First-principles data

ωB97M-V//ωB97X-D3(BJ) run on process WOCl4(AsH3)(g) + e⁻ → WOCl3(AsH3)(g) + Cl⁺(g) + 2e⁻ (remark: not checked against measurements) finished: thermochemical threshold Eth(0 K) = 15.39 eV
r2SCAN-D4//ωB97X-D3(BJ) run on process H3PO3(g) + e⁻ → PO(OH)2(g) + H⁺(g) + 2e⁻, parent molecule: phosphonic acid (remark: not checked against measurements) finished: thermochemical threshold Eth(0 K) = 17.30 eV